First-principles data

| Compound | Symmetry | lab value | Functional | Result |
|---|---|---|---|---|
| CaAs2O6 (10-11) | P-31m | - | r2SCAN | surface energy 0.86 J m⁻² |
| Cu3Mg2Y3 | P63/mcm | - | r2SCAN | average volume per atom 21.3 Å³ per atom |
| osarsite (OsAsS) | P21/c | optical gap 1.3 eV (298 K, approximate value, diffuse reflectance) | HSE06 | calculated bandgap energy 1.91 eV |
| Zr4BN2 | C2/m | - | r2SCAN | net magnetic moment μ 0.00 Bohr magnetons per atom |
| Ga4Se3 (010) | Pnnm | - | r²SCAN+rVV10 | ionization energy 5.02 eV |
| IrSrP | P213 | - | HSE06, intrinsic part, bands filled at 300 K | spin Hall conductivity (HSE06) 246 ħ/e S/cm; unconventional spin Hall conductivity (HSE06, spin polarisation along the spin flow) 1 ħ/e S/cm |
| HfSc2O5 | Cmc21 | - | r2SCAN | average volume per atom 13.4 Å³ per atom |
| Sc4ZrN4 | I4/m | - | r2SCAN | ρ 4.67 g/cm^3; signed distance to the hull of all other phases (positive above) 52 meV atom⁻¹; crystal binding energy relative to isolated atoms 6.44 eV atom⁻¹; DOS at the Fermi level 0.27 per eV per atom |